Simulation summary

Calculations on a (001)-oriented rock-salt MgO/ZnO superlattice (alternating 2 and 2 cation planes, zero stress) with LDA (remark: not checked against measurements) yield an energy with respect to 0.5 rock-salt MgO + 0.5 wurtzite ZnO of 103.0 meV per formula unit.